cubic NaCl(100)/cubic MgSe(100) heterojunction by r2SCAN+rVV10 with HSE06 band edges → hole barrier from NaCl into MgSe -3.59 eV, electron barrier from MgSe into NaCl 0.557 eV
tetragonal LaOBr(001)/rhombohedral InSe(0001) heterojunction by r2SCAN+rVV10 with HSE06 band edges → hole barrier from LaOBr into InSe -1.98 eV, electron barrier from InSe into LaOBr 1.92 eV